DFT results

ωB97M-V/SMD//B3LYP-D4 with no outer waters run on aqueous [Pt(NO3)(OH)3(H2O)2], octahedral, singlet, ligand bound by 1 O; ligand, in any protonation state: nitrate finished: intrinsic atomic orbital (IAO) charge of the Pt atom = 1.72 e, IAO-derived net charge of bound NO3 = -0.71 e, mean IAO fragment charge per aquo ligand = 0.20 e, ⟨q_IAO⟩ of the OH ligands = -0.47 e, charge of the most positive hydrogen atom in the intrinsic atomic orbital basis = 0.450 e